Compound	Symmetry	Case	Theory	Remark	Lattice thermal conductivity in the c direction at 300 K [W/(m K)]	experiment
AlBAs2	P3m1	-	DFT (PBEsol)	doubtful	33.73	-
3R-CuAlO2	-	+0.5% biaxial strain parallel to (0001)	DFT (PBEsol)	doubtful	69.25	unstrained CuAlO2 (delafossite, R-3m): thermal conductivity = 3.5 W/(m K) (298 K)
CdCl2	R-3m	+1.2% biaxial strain in the (0001) plane	PBE+D3(BJ)	doubtful	0.789	-
A-type Y2O3	-	-	DFT (PBEsol)	doubtful	6.154	Y2O3 (Ia-3): thermal conductivity = 14 W/(m K) (293 K)
tetragonal Al2BAs3	No. 119	-	DFT (PBEsol)	doubtful	26.93	-
tetragonal Li2CN2	No. 139	[100], [001] shear strain component = +5.4%	DFT (PBEsol)	doubtful	13.57	-
trigonal BeCdSSe	No. 156	-1.2% biaxial strain parallel to (0001)	DFT (PBEsol)	doubtful	3.812	-
O3-NaScO2	-	-1% biaxial strain parallel to (0001)	DFT (PBEsol)	doubtful	6.706	-
hexagonal diamond Si	-	uniaxially strained by +0.8% along [11-20]	DFT (PBEsol)	doubtful	82.92	unstrained Si (diamond, Fd-3m): thermal conductivity = 149 W/(m K) (298 K)
TlInS2-II	R-3m	-	DFT (PBEsol)	doubtful	1.059	-
trigonal Zn2STe	No. 156	at 2 GPa	DFT (PBEsol)	doubtful	7.894	-
alpha-NaFeO2-type KBiS2	-	-	DFT (PBEsol)	doubtful	1.387	-